DFT results

pristine W(110), surface W atom (bonded to 10 W, and to Si of the adsorbate; level with the adsorbate-free surface's top heavy atom; one of 2 alike) beside the adsorbed product of the step SiH2* → SiH* + H* (earlier: SiH4 dissociates at its bond to H, then the fragment gives H to the face), surface concentration Γ = 0.88 nm⁻²; r²SCAN+rVV10 (remark: the product may have lower forms); minimum W–W bond length: 2.68 Å; maximum W–W bond length: 3.32 Å; W–Si bond length to the adsorbate: 2.45 Å